First-principles data

formula  case  method  remark  result
dissociation of adsorbed CCC into adsorbed C2 and adsorbed C on the Si-terminated (112) surface of tetragonal WSi2  -  harmonic transition-state theory on rev-vdW-DF2  this method missed its lab check on barriers; the surface itself rearranges  log10 of the forward rate constant in s⁻¹ (200 °C) -6.8; log10 of the forward rate constant in s⁻¹ (300 °C) -3.3; log10 of the forward rate constant in s⁻¹ (400 °C) -0.8; log10 of the backward rate constant in s⁻¹ (300 °C, per site at unit coverages) 4.5
free-standing (0001) film of 4 cation layers cut from hexagonal (P-3m1) La2O3  indexed on a 3.9 × 3.9 × 6.1 Å cell, 2×2 cell, with 7 H2O taken up on each face per 53 Å² cell  r2SCAN+rVV10  not checked against measurements; the film left that phase as it relaxed, and what it became depends on the search; the phase may yet survive in DFT  effective coordination number in cation layer 1 (counted from the surface, mean of both faces) 6.9; effective coordination number in cation layer 2 (counted from the surface, mean of both faces) 6.4
ZrO2 in the monoclinic P21/c phase  clamped to the polar phase's (111) plane at 0% biaxial strain, in its own lowest orientation  r2SCAN  not checked against measurements; the monoclinic phase is strongly distorted  theoretical band gap 4.75 eV
electron-capture-induced dissociation of vapor-phase Cu(PF3) into PF3 and Cu⁻  -  B2GP-PLYP-D3(BJ)//ωB97X-D3(BJ)  not checked against measurements  thermochemical threshold energy at 0 K -0.72 eV
InGaZnO4 (amorphous, quench rate = 3 K/ps)  In atom (neighbours O at 2.06, 2.11, 2.21, 2.30, 2.33 and 2.34 Å; nearest metal Ga at 3.10 Å; 2.89 Å from the defect) at interstitial H (charge 0; as H on metal; nearest metals Zn at 1.7 Å, Ga at 2.1 Å, Ga at 2.6 Å, In at 2.9 Å and In at 3.3 Å)  HSE06 on r2SCAN geometries  a learned potential made the glass; the structure isn't a minimum in HSE06; this method's Ga and In couplings were 30 to 70% too small in two measured radicals; the isotropic part lacks core polarization; this form is never the stable one in HSE06  isotropic ¹¹⁵In hyperfine coupling -50.8 MHz; principal ¹¹⁵In hyperfine value (smallest in size) -49.8 MHz; principal ¹¹⁵In hyperfine value (middle in size) -50.5 MHz; principal ¹¹⁵In hyperfine value (largest in size) -52.0 MHz
a shorted capacitor of polar (Pca21) Hf0.5Zr0.5O2 (001) between V(110) electrodes  8 cation planes thick, ordered alloy, bcc V strained to fit the film, abrupt single-domain model, polarization counted from cubic fluorite  r2SCAN+rVV10  not checked against measurements  out-of-plane polarization in the film's middle as a share of the bulk's 92 %
surface reaction CCHC(CC)CHCHCC_ads → CCHCCHCHCC_ads + C2_ads over Ru(0001)  -  RPBE//rev-vdW-DF2  -  activation barrier from the adsorbed reactant 1.04 eV
a-InGaZnO (In:Ga:Zn = 3:1:2)  In atom (bonded to 6 O at 2.06 to 2.53 Å), defect-free, quenched sample 6  LAK on r2SCAN geometries  such values missed their lab check, which had only other elements; a learned potential made the glass  quadrupole coupling C_Q of ¹¹⁵In -109 MHz